Calculated properties

We ran LAK on r²SCAN geometries on an O atom (neighbours Ga at 1.83 Å (which has 4 O), Zn at 2.04 Å (4 O), Zn at 2.11 Å (4 O), In at 2.33 Å (6 O); 2.58 Å from the defect) at interstitial H (charge 0; as H on metal; nearest metals Zn at 1.7 Å, Zn at 2.7 Å, Zn at 2.8 Å, Ga at 2.9 Å and Zn at 3.0 Å) in a-InGaZnO$_4$ (remark: a learned potential made the glass; this form is never the stable one in HSE06) and found that its net s spin on the atom (in its PAW sphere) is 0.003 electrons and its net p spin on the atom (in its PAW sphere) is 0.058 electrons.
We ran r²SCAN+rVV10 on the reaction HfCl4 → HfCl3* + Cl* (dissociative adsorption) on bare Pt(111) surface (1.07 nm² cell) (remark: its electronic state is in doubt) and found that its Bader charge of the reacting Pt atom at the transition state is 0.04 e, its Bader charge of the reacting Hf atom at the transition state is 2.29 e and its Bader charge of the reacting Cl atom at the transition state is -0.38 e.